compound	symmetry	case	method	remark	result
alpha-quartz SiO2	-	Tc_{Si}, net magnetization 1 μB (q = +2), 2 μB (q = +1)	DFT (r2SCAN)	such barriers missed their lab check, and real ones can be far lower	classical capture barrier from the configuration-coordinate curves (hole capture at charge +1) 0.21 eV
GaSb	-	Sb_{Ga}, net magnetization 0 μB (q = +2), 1 μB (q = +1)	DD-r²SCAN	from an extrapolated curve; such barriers missed their lab check, and real ones can be far lower	classical capture barrier from the configuration-coordinate curves (electron capture at charge +2) 0.44 eV
baddeleyite (ZrO2)	-	Tc_{Zr}, net magnetization 2 μB (q = -1), 1 μB (q = -2)	DD-r²SCAN	the spin is unsure; such barriers missed their lab check, and real ones can be far lower	classical capture barrier from the configuration-coordinate curves (electron capture at charge -1) 0.00 eV; Marcus capture barrier (electron capture at charge -1) 0.00 eV
c-In2O3	-	N_{O}, net magnetization 1 μB (q = 0), 0 μB (q = -1)	HISS	such barriers missed their lab check, and real ones can be far lower	classical capture barrier from the configuration-coordinate curves (electron capture at charge 0) 0.02 eV; Marcus capture barrier (electron capture at charge 0) 0.01 eV
4H-SiC	-	Y_{Si}, Si(k) site, total magnetization 0 μ_B (q = +1) and 1 μ_B (q = 0)	DFT (r2SCAN)	the spin is unsure; may be a broken-symmetry spin state; one charge would lose its carrier to a band; such barriers missed their lab check, and real ones can be far lower	classical capture barrier from the configuration-coordinate curves (hole capture at charge 0) 0.10 eV; Marcus capture barrier (hole capture at charge 0) 0.08 eV
C-type Y2O3	-	Ni_{Y}, at the Y site with 6 O neighbors (average distance 2.28 Å), spin moment 0 μB in the +1 charge state and 1 μB in the 0 charge state	hybrid DFT (HSE06)	a lower electronic state was found; the host also self-traps holes; such barriers missed their lab check, and real ones can be far lower	classical capture barrier from the configuration-coordinate curves (hole capture at charge 0) 0.02 eV; Marcus capture barrier (hole capture at charge 0) 0.02 eV
ZnO	-	N_{O}-H_{i} pair, net magnetization 1 μB (q = +3), 0 μB (q = +2)	DD-r²SCAN	one charge is never the lowest (negative U); the pair isn't bound at some charges; from an extrapolated curve; such barriers missed their lab check, and real ones can be far lower	classical capture barrier from the configuration-coordinate curves (electron capture at charge +3) 0.27 eV
ordered Hf0.5Zr0.5O2	Pc	W_{Hf}-H_{i} pair, total magnetic moment 2 μB for q = +1 and 1 μB for q = 0, metastable configuration at q = 0	DFT (r2SCAN)	from an extrapolated curve; such barriers missed their lab check, and real ones can be far lower	classical capture barrier from the configuration-coordinate curves (electron capture at charge +1) 0.06 eV; Marcus capture barrier (electron capture at charge +1) 0.08 eV
alpha-quartz GeO2	-	Vac_{O}, total magnetic moment 1 μB for q = +1 and 0 μB for q = 0, metastable configuration at q = 0	DFT (r2SCAN)	one charge is never the lowest (negative U); such barriers missed their lab check, and real ones can be far lower	classical capture barrier from the configuration-coordinate curves (electron capture at charge +1) 0.04 eV; Marcus capture barrier (electron capture at charge +1) 0.02 eV; classical capture barrier from the configuration-coordinate curves (hole capture at charge 0) 0.57 eV; Marcus capture barrier (hole capture at charge 0) 0.46 eV
ZnGaInO4	P2/m	Vac_{In}, cation-ordered model, 6-fold O-coordinated In site, mean neighbour distance 2.19 Å, spin moment 1 μB at charge 0 and 2 μB at charge -1, higher-energy local minimum at charge 0	HISS	may be a broken-symmetry spin state; one charge is never the lowest (negative U); the carrier's state changes on the way, so the curve is extrapolated; from an extrapolated curve; such barriers missed their lab check, and real ones can be far lower	classical capture barrier from the configuration-coordinate curves (electron capture at charge 0) 0.30 eV
Ge	-	Al_{Ge}-S_{Ge} pair, net magnetization 1 μB (q = 0), 0 μB (q = -1)	DFT (r2SCAN)	it has rearranged away from the named sites; one charge would lose its carrier to a band; depends on the cell's size; one vibration describes it poorly; from an extrapolated curve; such barriers missed their lab check, and real ones can be far lower	classical capture barrier from the configuration-coordinate curves (hole capture at charge -1) 0.00 eV
HfO2	Pca2_1	Sr_{Hf}, net magnetization 0 μB (q = 0), 1 μB (q = -1)	HISS	a lower electronic state was found; one charge is never the lowest (negative U); from an extrapolated curve; such barriers missed their lab check, and real ones can be far lower	classical capture barrier from the configuration-coordinate curves (electron capture at charge 0) 0.00 eV; Marcus capture barrier (electron capture at charge 0) 0.09 eV; Marcus capture barrier (hole capture at charge -1) 0.27 eV